First-principles data

Calculations on the band of the Si-O stretch of OH bonded to Si (mixed with the motion of the slab's own bonds; one mode per cell) at the reacting site after the step O-H* + RuCp2 → O-Ru(C5H5)* + CpH on α-cristobalite SiO2(101) with 4.9 single silanols per nm² (1.6 nm² cell) with r²SCAN+rVV10 (remark: the product may have lower forms) yield a mean length of the bonds involved in the stretch of 1.627 Å, a Cartesian force constant of the bonded pair projected onto the bond axis of 26.4 eV/Å² and a participation of the named motion in the band of 77 %.
Calculations on the In_Si defect in diamond cubic Si (Fd-3m) (charge 0, spin 1/2, about Cs symmetry, nucleus: Si with 3 Si at 2.33 Å and 1 In at 2.60 Å, with the most spin) with PBEsol on HSE06 geometries (remark: the cell is far too small for this state) yield a N↑ − N↓ in the atom's Voronoi cell of 0.089 electrons.
With RPBE//r²SCAN+rVV10, we obtain for the reaction S(g) → S(surface) on bare NiAl(110) following sulfur adsorption, 13.0 × 10¹⁴ cm⁻² S added (0.92 nm² surface cell) (remark: r2SCAN+rVV10 missed its lab check; a rebuilt layer, which a real surface needn't reach) a ΔEr averaged over coverage from 0 to this value of -3.77 eV.
Calculations on amorphous indium gallium zinc oxide with In:Ga:Zn = 2:3:1 with DFT-r2SCAN (remark: a learned potential made the glass; sensitive to soft modes) yield an ionic part of the static dielectric constant of 9.4.
With a collision-limit estimate on ωB97M(2)//PBE0-D3(BJ) with Lindemann falloff, we obtain for the gas-phase reaction CH3N(CH3)CHCH2 → CH3N(CH2)CHCH2 + H (remark: not checked against measurements) a log10(k_max / s⁻¹) at 300 °C in 100 Pa N2, with k_max an upper bound on the rate constant of -17.8.
Calculations on the reaction CH3NCH* → CH3N* + CH* on tetragonal MoSi2(110) with non-spin-polarized r²SCAN+rVV10//rev-vdW-DF2 (remark: the same calculation in rev-vdW-DF2 missed its lab check; these minima needn't be the lowest) yield a forward barrier height from the neighboring reactant-side minimum to the saddle point of 1.291 eV and a reverse activation barrier from the local minimum immediately after the transition state of 2.120 eV.
Calculations on a two-atom system of uncharged Ru and Pb in free space (lowest electronic state found, relative to the separated-atom limit) with scalar-relativistic CCSD(T) (remark: not checked against measurements; lacks spin-orbit coupling, which matters here) yield a pair interaction energy at an interatomic distance of 1.1 Å of 195.7 eV, a pair interaction energy at an interatomic distance of 1.2 Å of 128.3 eV, a pair interaction energy at an interatomic distance of 1.3 Å of 84.07 eV, a pair interaction energy at an interatomic distance of 1.4 Å of 54.69 eV, a pair interaction energy at an interatomic distance of 1.8 Å of 7.543 eV and a pair interaction energy at an interatomic distance of 2 Å of 0.927 eV.
With DFT-r2SCAN, we obtain for (110) cleavage of CdTe (F-43m) (separated between two adjacent mixed Cd–Te layers, originally 2.32 Å apart) (remark: not checked against measurements) a relaxed work of separation W_sep in the 1×1 surface cell (both surfaces combined) of 0.547 J/m², an ideal work of separation W_sep to create two unrelaxed surfaces of 1.027 J/m², a peak tensile stress in unrelaxed cleavage of 6.71 GPa, a crack opening at the maximum of the traction–separation curve of 0.6 Å and an unrelaxed cleavage energy per broken bond of 0.97 eV.
Calculations on the reaction SiH3CH3(g) → SiH2CH3* + H* (dissociative adsorption) at the two atoms of one dimer (bare Ge and bare Ge) on bare Ge(001)-(2×1) surface, biaxial strain −3.0% (2.41 nm² surface cell) with HSE06-D3(BJ)//r²SCAN+rVV10 (remark: not checked against measurements) yield a binding energy before reaction (negative if bound) of -0.62 eV and a reaction energy relative to the separated reactants of -1.69 eV.
With HSE06 on r²SCAN geometries, we obtain for an O atom (bonded to 2 In and 1 Zn; 3.45 Å from the defect) at an O vacancy holding one H (charge +1; as H on metal; the missing O was bonded to 1 In, 2 Ga and 1 Zn; nearest metals Ga at 1.8 Å, Zn at 2.1 Å, In at 2.3 Å, Ga at 2.3 Å and Ga at 3.4 Å) in non-crystalline InGaZnO4 (remark: such values missed their lab check; a learned potential made the glass) a ¹⁷O quadrupolar coupling constant C_Q of 5.08 MHz.
With DFT-PBEsol, we obtain for non-crystalline RhAl (generated by melt quenching) (remark: a learned potential made the glass) a shortest Al–Al nearest-neighbor distance of 2.49 Å, a minimum Al–Rh interatomic distance of 2.30 Å and a shortest Rh–Rh nearest-neighbor distance of 2.59 Å.
With RPBE//rev-vdW-DF2, we obtain for Al(Me-amd)(CH3)2 adsorbed on Rh(111) (Me-amd: N,N'-dimethylacetamidinate) (remark: the same calculation in rev-vdW-DF2 missed its lab check; some starts fell apart, so it may be short-lived) a ΔE_ads (negative for stable adsorption) of -0.13 eV and a formation energy referenced to solid Al and gas-phase CH4, NH3 and H2 of 5.51 eV.
With DFT-r2SCAN, we obtain for a free-standing 1.03 nm diameter [010] nanowire of PtSi (Pnma) (20 atoms per repeat, as Pt10Si10) a density of states at the Fermi level of 0.401 states/(eV atom).
Calculations on an NbOI2-type monolayer of NbOBr2 (relaxed from a polar start) with DFT-PBEsol (remark: not checked against measurements) yield a valence-band maximum (VBM) vs. vacuum above the slab of -5.654 eV and a conduction band minimum relative to the top vacuum level of -4.854 eV.
With DFT-r2SCAN, we obtain for the H_i defect in TiAl3 (I4/mmm) (most stable position, H coordination: 1 Ti + 4 Al) a shortest H-Ti interatomic distance of 1.79 Å, a shortest H-Al interatomic distance of 2.00 Å and a shortest distance from H to any Ti site of the undistorted host lattice of 1.79 Å.
Calculations on the gas-phase dissociative electron attachment e⁻ + RhH(chd) → Rh(chd)⁻ + H (chd: 1,3-cyclohexadiene) with ωB97M-V//ωB97X-D3(BJ) (remark: not checked against measurements) yield a thermochemical threshold Eth(0 K) of 2.66 eV.
With DD-RSH-CAM, we obtain for Sn on Ca's site in CaF2 (Fm-3m) a dNN(Sn–F) at q = +2 of 2.08 Å, a tin displacement from the lattice site in the +2 charge state of 0.00 Å, a dNN(Sn–F) at q = -2 of 2.44 Å, a tin displacement from the lattice site in the -2 charge state of 0.38 Å, a dNN(Sn–F) at q = -3 of 2.41 Å and a tin displacement from the lattice site in the -3 charge state of 0.83 Å.
Calculations on an ordered monolayer of the phosphonic acid C11H25O4P (R-PO(OH)2 → RPO3H* + ½ H2, R = 11-hydroxyundecyl) on bare W(110) surface with BEEF-vdW on rev-vdW-DF2 geometries (remark: this kind of calculation missed its lab check) yield a surface coverage that minimizes the energy per molecule (out of 3.54, 4.04 and 4.72) of 4.72 molecules/nm².
Calculations on CH2C(CH2)CHO* → CH2C(CH2)CO* + H* on Ru(10-11) with harmonic transition-state theory on r²SCAN+rVV10//rev-vdW-DF2 (remark: the same calculation in rev-vdW-DF2 missed its lab check on barriers) yield a log10 k_fwd (s⁻¹) at 200 °C of 8.6, a log10 k_fwd (s⁻¹) at 300 °C of 9.4, a log10 k_fwd (s⁻¹) at 400 °C of 10.0 and a log10 of the site-normalized backward rate constant in s⁻¹ at unit coverages, 300 °C of 6.6.
Calculations on the gas-phase dissociative ionization e⁻ + Mo(O)Me → MoO + CH3⁺ + 2 e⁻ with CCSD(T)//ωB97X-D3(BJ) (remark: not checked against measurements; some of this molecule's thresholds have a large triples correction) yield a thermochemical threshold Eth(0 K) of 12.67 eV.
With r²SCAN+rVV10, we obtain for the reaction O(surface) + 2 HF(g) → 2 F(surface) + H2O(g) on initially bare amorphous HfO2 slab with 7.5 O/nm² removed and 2 F added in place of each (1.20 nm² surface cell) (remark: not checked against measurements; a rebuilt layer, which a real surface needn't reach; one patch of a glass that a learned potential made; the slab may be too thin) a ΔEr averaged over coverage from 0 to this value of -1.96 eV and a mean ΔE_rxn from 5.0 nm⁻² up to this coverage of -1.54 eV.
Calculations on the gas-phase dissociation PbOF⁻ → PbO⁻ + F with ωB97M-V//ωB97X-D3(BJ) (remark: not checked against measurements) yield a dissociation energy at 0 K of 4.89 eV.
With DFT-r2SCAN, we obtain for Al (Fm-3m) (under (111)[-1-12] shear, all other stress components relaxed) (remark: past the first instability in r2SCAN) an ε⊥ (normal to the slip plane) at shear strain γ = 17.5% of 3.5 %, an ε⊥ (normal to the slip plane) at shear strain γ = 21% of 5.1 %, an ε⊥ (normal to the slip plane) at shear strain γ = 22.6% of 5.8 %, an ε⊥ (normal to the slip plane) at shear strain γ = 24.5% of 6.7 % and an ε⊥ (normal to the slip plane) at shear strain γ = 28% of 8.4 %.
Calculations on the V_Ru defect in RuAl (Pm-3m) with RPBE + transition-state theory with r²SCAN vibrations (remark: the same calculation in r2SCAN missed its lab check on diffusion in compounds; uses lower magnetic states in which it wasn't relaxed) yield a log10(D_defect / cm² s⁻¹) at 300 °C of -19.7.